Simulation summary

When triclinic MgH<sub>2</sub>P<sub>2</sub>O<sub>6</sub>·4H<sub>2</sub>O (space group P-1) is calculated with r²SCAN+rVV10, the principal EFG component V<sub>zz</sub> at the Mg site is -0.56 ×10²¹ V/m², the EFG asymmetry parameter η at the Mg site is 0.60, the Mg quadrupolar coupling constant C<sub>Q</sub> (absolute value) is 2.72 MHz, the highest Mg NQR frequency is 0.767 MHz, the principal EFG component V<sub>zz</sub> at the P site is 4.28 ×10²¹ V/m² and the EFG asymmetry parameter η at the P site is 0.18.

When tetragonal RhFeTi<sub>2</sub> (space group P4/mmm) is calculated with r²SCAN, the principal EFG component V<sub>zz</sub> at the Ti site is -0.25 ×10²¹ V/m², the EFG asymmetry parameter η at the Ti site is 0.00, the Ti quadrupolar coupling constant C<sub>Q</sub> (absolute value) is 1.51 MHz, the highest Ti NQR frequency is 0.323 MHz, the principal EFG component V<sub>zz</sub> at the Fe site is 1.75 ×10²¹ V/m² and the EFG asymmetry parameter η at the Fe site is 0.00.

When orthorhombic PaAgCaS<sub>4</sub> (space group Imma) is calculated with r²SCAN+rVV10, the principal EFG component V<sub>zz</sub> at the Ag site is -2.04 ×10²¹ V/m², the EFG asymmetry parameter η at the Ag site is 0.99, the principal EFG component V<sub>zz</sub> at the Ca site is 1.28 ×10²¹ V/m², the EFG asymmetry parameter η at the Ca site is 0.10, the Ca quadrupolar coupling constant C<sub>Q</sub> (absolute value) is 1.26 MHz and the highest Ca NQR frequency is 0.270 MHz.

We ran r²SCAN on Hg2CdZnS4 (space group I-42m) and found that its principal EFG component V<sub>zz</sub> at the S site is -2.08 ×10²¹ V/m², its EFG asymmetry parameter η at the S site is 0.61, its S quadrupolar coupling constant C<sub>Q</sub> (absolute value) is 3.49 MHz and its highest S NQR frequency is 1.85 MHz.

We ran r²SCAN on tetragonal GaIn<sub>10</sub>Mg<sub>4</sub> (space group I4/m) and found that its principal EFG component V<sub>zz</sub> at the Mg site is 0.77 ×10²¹ V/m², its EFG asymmetry parameter η at the Mg site is 0.61, its Mg quadrupolar coupling constant C<sub>Q</sub> (absolute value) is 3.72 MHz, its highest Mg NQR frequency is 1.05 MHz, its principal EFG component V<sub>zz</sub> at the Ga site is 0.17 ×10²¹ V/m² and its EFG asymmetry parameter η at the Ga site is 0.00.

When monoclinic BaScO<sub>5</sub>As (space group C2/c) is calculated with r²SCAN, the principal EFG component V<sub>zz</sub> at the Ba site is 14.1 ×10²¹ V/m², the EFG asymmetry parameter η at the Ba site is 0.98, the Ba quadrupolar coupling constant C<sub>Q</sub> (absolute value) is 80.6 MHz, the highest Ba NQR frequency is 46.3 MHz, the principal EFG component V<sub>zz</sub> at the Sc site is -13.5 ×10²¹ V/m² and the EFG asymmetry parameter η at the Sc site is 0.30.

When monoclinic Cu<sub>2</sub>Pd<sub>8</sub>Ge (space group C2/m) is calculated with r²SCAN, the principal EFG component V<sub>zz</sub> at the Cu site is -0.91 ×10²¹ V/m², the EFG asymmetry parameter η at the Cu site is 0.42, the Cu quadrupolar coupling constant C<sub>Q</sub> (absolute value) is 4.84 MHz, the highest Cu NQR frequency is 2.49 MHz, the principal EFG component V<sub>zz</sub> at the Ge site is -4.51 ×10²¹ V/m² and the EFG asymmetry parameter η at the Ge site is 0.52.

When tetragonal CoFeAcB<sub>2</sub> (space group I-4m2) is calculated with r²SCAN, the principal EFG component V<sub>zz</sub> at the Ac site is -65.1 ×10²¹ V/m², the EFG asymmetry parameter η at the Ac site is 0.00, the principal EFG component V<sub>zz</sub> at the Fe site is 5.48 ×10²¹ V/m², the EFG asymmetry parameter η at the Fe site is 0.00, the principal EFG component V<sub>zz</sub> at the Co site is 3.44 ×10²¹ V/m² and the EFG asymmetry parameter η at the Co site is 0.00.

We ran r²SCAN on trigonal AuAgPt (space group P3m1) and found that its principal EFG component V<sub>zz</sub> at the Ag site is -4.60 ×10²¹ V/m² and its EFG asymmetry parameter η at the Ag site is 0.00.

When rhombohedral zinc silicon arsenide (space group R3m) is calculated with r²SCAN, the principal EFG component V<sub>zz</sub> at the Zn site is 6.50 ×10²¹ V/m², the EFG asymmetry parameter η at the Zn site is 0.00, the Zn quadrupolar coupling constant C<sub>Q</sub> (absolute value) is 19.2 MHz, the highest Zn NQR frequency is 5.75 MHz, the principal EFG component V<sub>zz</sub> at the Si site is -3.42 ×10²¹ V/m² and the EFG asymmetry parameter η at the Si site is 0.00.

We ran r²SCAN on hexagonal SnTa<sub>4</sub>GeC<sub>2</sub> (space group P-6m2) and found that its principal EFG component V<sub>zz</sub> at the Sn site is -21.8 ×10²¹ V/m², its EFG asymmetry parameter η at the Sn site is 0.00, its principal EFG component V<sub>zz</sub> at the Ge site is -11.2 ×10²¹ V/m², its EFG asymmetry parameter η at the Ge site is 0.00, its Ge quadrupolar coupling constant C<sub>Q</sub> (absolute value) is 53.0 MHz and its highest Ge NQR frequency is 8.83 MHz.

When BaCaGaF7 (space group P2/c) is calculated with r²SCAN, the principal EFG component V<sub>zz</sub> at the Ba site is 7.67 ×10²¹ V/m², the EFG asymmetry parameter η at the Ba site is 0.47, the Ba quadrupolar coupling constant C<sub>Q</sub> (absolute value) is 43.8 MHz, the highest Ba NQR frequency is 22.7 MHz, the principal EFG component V<sub>zz</sub> at the Ga site is -1.27 ×10²¹ V/m² and the EFG asymmetry parameter η at the Ga site is 0.79.

We ran r²SCAN on orthorhombic Pd<sub>5</sub>Sb (space group Cmmm) and found that its principal EFG component V<sub>zz</sub> at the Sb site is -3.90 ×10²¹ V/m², its EFG asymmetry parameter η at the Sb site is 0.91, its Sb quadrupolar coupling constant C<sub>Q</sub> (absolute value) is 51.2 MHz and its highest Sb NQR frequency is 13.8 MHz.

We ran r²SCAN+rVV10 on monoclinic C<sub>14</sub>H<sub>8</sub>N<sub>2</sub> (space group P2<sub>1</sub>/c) and found that its principal EFG component V<sub>zz</sub> at the N site is -7.93 ×10²¹ V/m², its EFG asymmetry parameter η at the N site is 0.14, its N quadrupolar coupling constant C<sub>Q</sub> (absolute value) is 3.92 MHz and its highest N NQR frequency is 3.07 MHz.

We ran r²SCAN+rVV10 on monoclinic C<sub>6</sub>H<sub>8</sub>N<sub>2</sub>O<sub>3</sub>S (space group P2<sub>1</sub>/c) and found that its principal EFG component V<sub>zz</sub> at the S site is 2.25 ×10²¹ V/m², its EFG asymmetry parameter η at the S site is 0.77, its S quadrupolar coupling constant C<sub>Q</sub> (absolute value) is 3.78 MHz and its highest S NQR frequency is 2.07 MHz.

When monoclinic Sn<sub>2</sub>In<sub>3</sub>Ba (space group C2/m) is calculated with r²SCAN, the principal EFG component V<sub>zz</sub> at the Ba site is -1.87 ×10²¹ V/m², the EFG asymmetry parameter η at the Ba site is 0.58, the Ba quadrupolar coupling constant C<sub>Q</sub> (absolute value) is 10.7 MHz and the highest Ba NQR frequency is 5.63 MHz.

We ran r²SCAN+rVV10 on cubic AmKCs<sub>2</sub>Cl<sub>6</sub> (space group Fm-3m) and found that its principal EFG component V<sub>zz</sub> at the Cs site is -0.33 ×10²¹ V/m², its EFG asymmetry parameter η at the Cs site is 0.00, its Cs quadrupolar coupling constant C<sub>Q</sub> (absolute value) is 0.027 MHz, its highest Cs NQR frequency is 0.006 MHz, its principal EFG component V<sub>zz</sub> at the K site is 0.13 ×10²¹ V/m² and its EFG asymmetry parameter η at the K site is 0.00.

When tetragonal SnZrAu<sub>2</sub> (space group P4/mmm) is calculated with r²SCAN, the principal EFG component V<sub>zz</sub> at the Zr site is -0.77 ×10²¹ V/m², the EFG asymmetry parameter η at the Zr site is 0.00, the Zr quadrupolar coupling constant C<sub>Q</sub> (absolute value) is 3.27 MHz, the highest Zr NQR frequency is 0.981 MHz, the principal EFG component V<sub>zz</sub> at the Sn site is 26.7 ×10²¹ V/m² and the EFG asymmetry parameter η at the Sn site is 0.00.

We ran r²SCAN on tetragonal Ir<sub>2</sub>RhFe<sub>5</sub> (space group I4/mmm) and found that its principal EFG component V<sub>zz</sub> at the Rh site is -1.72 ×10²¹ V/m² and its EFG asymmetry parameter η at the Rh site is 0.00.

When alpha-cadmium sulfate (space group Pmn2<sub>1</sub>) is calculated with r²SCAN, the principal EFG component V<sub>zz</sub> at the Cd site is 9.29 ×10²¹ V/m², the EFG asymmetry parameter η at the Cd site is 0.23, the principal EFG component V<sub>zz</sub> at the S site is -1.11 ×10²¹ V/m², the EFG asymmetry parameter η at the S site is 0.35, the S quadrupolar coupling constant C<sub>Q</sub> (absolute value) is 1.86 MHz and the highest S NQR frequency is 0.947 MHz.

When cubic SnMg<sub>23</sub>Ce<sub>6</sub> (space group Fm-3m) is calculated with r²SCAN, the principal EFG component V<sub>zz</sub> at the Sn site is 0.08 ×10²¹ V/m² and the EFG asymmetry parameter η at the Sn site is 0.12.

When monoclinic HfCrAgS<sub>4</sub> (space group P2/m) is calculated with r²SCAN, the principal EFG component V<sub>zz</sub> at the Ag site is -2.85 ×10²¹ V/m², the EFG asymmetry parameter η at the Ag site is 0.03, the principal EFG component V<sub>zz</sub> at the Cr site is 1.03 ×10²¹ V/m², the EFG asymmetry parameter η at the Cr site is 0.47, the Cr quadrupolar coupling constant C<sub>Q</sub> (absolute value) is 3.74 MHz and the highest Cr NQR frequency is 1.94 MHz.

When triclinic InSr<sub>2</sub>Ba<sub>8</sub> (space group P-1) is calculated with r²SCAN, the principal EFG component V<sub>zz</sub> at the Sr site is 2.89 ×10²¹ V/m², the EFG asymmetry parameter η at the Sr site is 0.16, the Sr quadrupolar coupling constant C<sub>Q</sub> (absolute value) is 21.3 MHz, the highest Sr NQR frequency is 3.55 MHz, the principal EFG component V<sub>zz</sub> at the In site is -1.40 ×10²¹ V/m² and the EFG asymmetry parameter η at the In site is 0.38.

When cubic TaCrBa<sub>2</sub>S<sub>6</sub> (space group Fm-3m) is calculated with r²SCAN, the principal EFG component V<sub>zz</sub> at the S site is 6.97 ×10²¹ V/m², the EFG asymmetry parameter η at the S site is 0.00, the S quadrupolar coupling constant C<sub>Q</sub> (absolute value) is 11.7 MHz and the highest S NQR frequency is 5.85 MHz.